Simulation summary

With SevenNet-l3i5+D3(BJ) (machine-learned potential), we obtain for Zr3Ba4O10 (space group I4/mmm) (at 8 GPa) a volume of 15.2 Å³ per atom.